Computed values

MnP-type PtSi(010) with a thin melt-quenched Al2O3 cap, layer of 49 atoms per nm², mean of 2 samples, 134 Å² surface cell by r2SCAN (remark: a learned potential made the layer) -> d(Pt–Al), mean over bonds between added atoms and substrate 2.58 Å, d(Si–Al), mean over bonds between added atoms and substrate 2.62 Å, d(Si–O), mean over bonds between added atoms and substrate 1.68 Å